r2SCAN gives Al$_{4}$Ni$_{7}$CuTi$_{4}$ (#215) an optical reflectance for 589 nm light of 46.17 %, a real part of the complex refractive index at 589 nm of 3.731, an imaginary refractive index (589 nm) of 2.311, a real part of the complex refractive index at 193 nm of 1.540 and an imaginary refractive index (193 nm) of 1.972. LDA predicts that the (100) TiTa$_{3}$C$_{4}$ surface (#139) (thickness t = 11.0 Å) (remark: doubtful: it includes the strain energy of another functional's geometry) has a surface energy per unit area of 2.2 J m-2. vdW-DF-cx gives a neutral Au vacancy in PtPd6Au2 (C2/m) (36-atom cell, from the pure elements) (remark: doubtful: it includes the strain energy of another functional's geometry) a defect formation energy of 1.8 eV. PBEsol+DMFT predicts that WVS4 (Cm) has a highest long-lived on-site d-electron moment in the paramagnetic (PM) phase of 0.287 μ_B, a maximum equal-time d-shell moment of 1.798 μ_B and a mass enhancement m*/m of 1.198. rMS-RPBEl gives the Ca$_{\mathrm{Pt}}^{0}$ defect (next to 2 Ca and 5 La) in Pt$_{2}$La$_{3}$Ca (#26) (pure-element reservoirs, 24-atom supercell) (remark: doubtful: it includes the strain energy of another functional's geometry) a defect formation energy of 4.5 eV. PBEsol predicts that the (100) surface of Ti4VIr3 (I4/mmm) (6.5 Å film) has a surface energy per unit area of 2.5 J m-2. r2SCAN predicts that Sn$_{3}$IrMn$_{2}$Sc$_{3}$ (#38) has a density ρ of 7.243 g/cm^3, a mean nearest-neighbour (NN) spacing of 2.796 Å, a length of lattice vector a of 4.339 Å, a cell length b of 12.44 Å, a c of 6.740 Å and an average distance d$_{avg}$ from Sn to the 9 nearest atoms of 2.882 Å. r2SCAN predicts that Pd$_{5}$CoFe$_{4}$Mn$_{2}$ (#25) (remark: not the ground state) has an electronic density of states near the Fermi level (within about 0.4 eV) of 0.643 states/eV per atom, a spin polarization near E$_{F}$ of -61.81 % and a maximum local spin moment of 4.153 μ_B. r2SCAN predicts that the (110) surface of Hf2RuRh (P4/mmm) (9.1 Å film) has a mean nearest-neighbour (NN) spacing of 2.707 Å, a slab thickness between the outermost nuclei of 6.974 Å and a shortest interatomic distance of 2.613 Å. rVV10 gives a sheet of VPt3S4Se4 (Pm) (2 layers) a cleavage energy of 0.6 J m-2. r2SCAN gives the In$_{\mathrm{Ge}}$ defect in copper germanium sulfide (#36) (on 1 of 6 sublattice sites) a substitutional energy of -0.6 eV. PBEsol predicts that P substituting for Se (site 5 of 6) in MgCdSe2 (P3m1) (1 in 24) has a substitutional energy of 3.0 eV. MEAM (force field) gives Cu$_{7}$Pd$_{2}$ (#162) (remark: without LO-TO splitting) a top zone-centre optical mode of 233 cm-1. r2SCAN gives the Vac$_{\mathrm{Co}}^{0}$ defect (site 1 of 2) in NiPt$_{2}$Co$_{2}$Fe$_{11}$ (#25) (32-atom supercell) a mean outward displacement of first-shell atoms from the defect site of -0.064 Å and a maximum host-atom displacement of 0.076 Å. r2SCAN+D4 gives the Vac$_{\mathrm{Zn}}^{0}$ defect (next to 1 Al and 1 Zn) in AlZn$_{3}$Sr$_{3}$ (#2) (28-atom supercell) an electronic density of states near the Fermi level (within about 0.4 eV) of 0.675 states/eV per atom. rev-vdW-DF2 predicts that Ge$_{5}$Si (#189) (remark: doubtful: it includes the strain energy of another functional's geometry) has a formation energy per atom of 0.0 eV/atom. r2SCAN+rVV10 gives Pt$_{4}$Y$_{2}$Ge$_{3}$Si (#115) an electronic density of states near the Fermi level (within about 0.4 eV) of 0.445 states/eV per atom. PBEsol predicts that the (100) In$_{2}$PSb surface (#5) (thickness t = 10.9 Å) has an IP of 4.8 eV. r2SCAN gives the (010) strontium peroxide surface (#15) (thickness t = 5.7 Å) a surface energy per unit area of 1.2 J m-2. DD-r2SCANH predicts that In$_{2}$Sc$_{3}$Y$_{3}$N$_{8}$ (#6) has a computed largest gap near E$_{F}$ of 1.694 eV and a computed gap between the highest occupied and lowest unoccupied levels of 1.694 eV. LDA predicts that vanadium at the Ta position in FeTaAs (#62) (on 1 of 8 sublattice sites) has an electronic density of states near the Fermi level (within about 0.4 eV) of 0.639 states/eV per atom. PBEsol gives the (110) Ti$_{8}$C$_{3}$N$_{2}$ surface (#12) (thickness t = 15.4 Å) a work function of 3.3 eV. r2SCAN predicts that the Vac$_{\mathrm{Ti}}^{0}$ defect in TiYMg$_{6}$ (#123) (pure-element reservoirs, 32-atom supercell) has a defect formation energy of 0.6 eV. MVS predicts that Sn$_{3}$SiO$_{8}$ (#115) (remark: doubtful) has a harmonic mean of the directional hole effective masses of 3.001 m_e.